With r2SCAN+rVV10+SOC, we obtain for SnPtS2Te2 in P2/m, #10 (-2.4% uniaxial strain along [100]) a strain energy of 1.004 meV per atom and a tension-positive uniaxial stress of -0.468 GPa.